{"compound": "magnesium germanium arsenide", "space_group": "I-42d", "system": "temperature: 300", "method": "Boltzmann equation in the hybrid HSE06", "mean lattice thermal conductivity in HSE06 at 300 K [W/(m K)]": 15.7, "lattice thermal conductivity in its worst direction at 300 K by the Boltzmann equation in HSE06 [W/(m K)]": 15.00, "ratio of the best direction's lattice thermal conductivity to the worst's at 300 K by the Boltzmann equation in HSE06": 1.14, "mean width of the phonons, as a share of their frequency, at 300 K by the Boltzmann equation in HSE06 [%]": 0.61, "share of the lattice thermal conductivity that is tunnelling between modes at 300 K by the Boltzmann equation in HSE06 [%]": 1.02}
{"compound": "Ca3B7C11", "space_group": "Amm2", "method": "r2SCAN", "energy of formation [eV per atom]": -0.27}
{"compound": "Si2B11As", "space_group": "Cm", "method": "r2SCAN+rVV10", "energy of formation [eV per atom]": -0.14}
{"compound": "Ga4SbAs3", "space_group": "P-43m", "method": "r2SCAN+rVV10", "energy of formation [eV per atom]": -0.35}
{"compound": "As2Te2Se", "space_group": "R-3m", "system": "carriers: electrons", "method": "a model fitted to full electron-phonon transport (PBEsol, on bands fitted to HSE06's, with spin-orbit coupling)", "best power factor with electrons, as a mean over directions, by a model fitted to full matrix elements [μW/(cm K²)]": 13}
{"compound": "Ni2MnS3", "space_group": "P-3m1", "method": "r2SCAN with the gap of HSE06, with independent particles", "film's extinction coefficient k at 193 nm": 1.37, "film's refractive index n at 193 nm": 2.15}
{"compound": "Pb3SnGe4Te8", "space_group": "Cm", "method": "r2SCAN", "electronic permittivity": 32.69}
{"compound": "Li2NiSi2", "space_group": "I41/amd", "method": "HSE06", "calculated band gap [eV]": 0.00}
{"compound": "GeTe2S8O18F6", "space_group": "P-1", "method": "HSE06+D3", "energy of formation [eV per atom]": -1.31}
{"compound": "MgSi2B2", "space_group": "P-3m1", "method": "LDA", "density [g/cm³]": 2.90, "energy above competing phases [meV/atom]": 86, "states at Fermi level [per eV per atom]": 0.07}
{"compound": "V2Ir2Ge9", "space_group": "Imm2", "method": "HSE06", "net moment [μB per atom]": 0.00}
{"compound": "MgAl3NOF12", "space_group": "Pmm2", "method": "r2SCAN+rVV10", "bulk modulus [GPa]": 107}
{"compound": "baddeleyite-type TiO2", "space_group": "P21/c", "method": "HSE06", "calculated least direct gap [eV]": 4.02, "density [g/cm³]": 4.61, "energy above competing phases [meV/atom]": 72, "measured": "density = 4.72 g/cm³ (akaogiite); TiO2 (anatase, I41/amd): smallest direct gap = 3.5 eV"}
{"compound": "trirutile Al2TeO6", "method": "HSE06", "calculated least direct gap [eV]": 4.23, "calculated band gap with spin-orbit coupling [eV]": 4.24}
{"compound": "RbKMgCl4", "space_group": "Pnma", "method": "DD-r2SCANH with spin-orbit coupling", "excess of the least direct gap over the band gap by DD-r2SCANH [eV]": 0.02}
{"compound": "Mg4Cu20CdZn15", "space_group": "R-3m", "method": "r2SCAN", "bulk modulus [GPa]": 118}
{"compound": "K3TeSeSCl", "space_group": "Pm", "method": "a fit to the RPA's screening (on r2SCAN's bands)", "inverse range of the screening [Å⁻¹]": 1.18}
{"compound": "CsAg", "space_group": "Fm-3m", "method": "HSE06", "remark": "or more", "least vertical distance from the holes' band to the next, near its edge, in HSE06 [eV]": 3.00}
{"compound": "LuHfN2", "space_group": "R-3m", "system": "spin-orbit: if heavy", "method": "the Boltzmann equation for a metal (on r2SCAN's electron-phonon coupling, with PBEsol's spin-orbit correction)", "phonon-limited resistivity at 300 K [μΩ cm]": 11.95, "phonon-limited resistivity at 300 K along the best direction in r2SCAN, with any correction for spin-orbit coupling [μΩ cm]": 11.36, "ratio of the highest to the lowest resistivity by direction in r2SCAN, with any correction for spin-orbit coupling": 1.08, "mean free path of electrons at 300 K in r2SCAN, with any correction for spin-orbit coupling [nm]": 9.6, "Drude lifetime of the electrons at 300 K in r2SCAN, with any correction for spin-orbit coupling [fs]": 9.1, "resistivity at 300 K of a square wire 8 nm wide in r2SCAN, with any correction for spin-orbit coupling [μΩ cm]": 26.4}
{"compound": "BaAc3Co3NiC8", "space_group": "P41", "system": "temperature: 300", "method": "r2SCAN+rVV10", "share of the heat-carrying phonons' scattering that is by four-phonon collisions at 300 K by the Boltzmann equation in r2SCAN [%]": 4.8, "free path beyond which half of the heat is carried at 300 K by the Boltzmann equation in r2SCAN [nm]": 57.2}
{"compound": "La2MgO4", "space_group": "P42/ncm", "method": "PBE0", "band gap by PBE0 [eV]": 5.37}
{"compound": "Ru2HfSi", "space_group": "Fm-3m", "system": "temperature: 900, bands: hse06, carriers: holes, doping: 19", "method": "AMSET without the carriers' screening of phonons (r2SCAN's bands fitted to HSE06's, with spin-orbit coupling)", "share of polar phonons in the pure crystal's scattering of holes at 900 K [%]": 86, "rate at which polar phonons scatter holes in the pure crystal at 900 K [per ps]": 49.3, "conductivity with 10¹⁹ holes per cm³ at 900 K by AMSET [S/cm]": 213, "Seebeck coefficient with 10¹⁹ holes per cm³ at 900 K by AMSET [μV/K]": 310}
{"compound": "KCuO2", "space_group": "Cmcm", "system": "temperature: 300", "method": "HSE06", "lattice thermal conductivity in its best direction at 300 K by the Boltzmann equation in HSE06 [W/(m K)]": 14.91, "mean lattice thermal conductivity with one isotope of each element at 300 K by the Boltzmann equation in HSE06 [W/(m K)]": 6.62, "share of the heat-carrying phonons' scattering that is by four-phonon collisions at 300 K by the Boltzmann equation in HSE06 [%]": 15.9, "free path beyond which half of the heat is carried at 300 K by the Boltzmann equation in HSE06 [nm]": 8.1, "lattice thermal conductivity along a at 300 K by the Boltzmann equation in HSE06 [W/(m K)]": 1.80, "lattice thermal conductivity along b at 300 K by the Boltzmann equation in HSE06 [W/(m K)]": 2.87}
{"compound": "Na2CuAsSe2S2", "space_group": "C2", "method": "HSE06", "calculated least direct gap [eV]": 2.03}
{"compound": "Fe3Sn", "space_group": "Pm-3m", "system": "(111) surface plane", "method": "r2SCAN", "work function [eV]": 4.54}
{"compound": "MgTi2WN4", "space_group": "P63/mmc", "method": "PBEsol", "energy of formation [eV per atom]": -1.25}
{"compound": "Sc6N5", "space_group": "C2/m", "method": "r2SCAN", "net moment [μB per atom]": 0.00}
{"compound": "Mg8Ti3NbCO7N4", "space_group": "P3m1", "method": "r2SCAN", "contrast of the reflectance between polarisations at 555 nm [points]": 1}
{"compound": "NH4K6Na4Tl4Be6AlF30", "space_group": "Cm", "method": "r2SCAN+rVV10", "density [g/cm³]": 4.13, "energy above competing phases [meV/atom]": 7, "cohesive energy [eV/atom]": 4.50}
{"compound": "Cs2PbGe", "space_group": "I-42d", "system": "temperature: 300, mass of: Pb, mass: 72.6", "method": "Boltzmann equation in r2SCAN, with Pb's mass set to 72.6", "share of the lattice thermal conductivity that is tunnelling between modes at 300 K by the Boltzmann equation in r2SCAN, with one element's mass changed [%]": 51.17, "share of the heat-carrying phonons' scattering that is by four-phonon collisions at 300 K by the Boltzmann equation in r2SCAN, with one element's mass changed [%]": 10.4, "free path beyond which half of the heat is carried at 300 K by the Boltzmann equation in r2SCAN, with one element's mass changed [nm]": 13.0, "lattice thermal conductivity along a at 300 K by the Boltzmann equation in r2SCAN, with one element's mass changed [W/(m K)]": 0.24, "lattice thermal conductivity along b at 300 K by the Boltzmann equation in r2SCAN, with one element's mass changed [W/(m K)]": 0.24, "lattice thermal conductivity along c at 300 K by the Boltzmann equation in r2SCAN, with one element's mass changed [W/(m K)]": 0.21}
{"compound": "Mo3Ir", "space_group": "Pm-3n", "system": "(321) surface plane", "method": "r2SCAN", "work function [eV]": 4.29}
{"compound": "Nb5C4O2", "space_group": "P-3m1", "method": "r2SCAN", "energy of formation [eV per atom]": -1.16}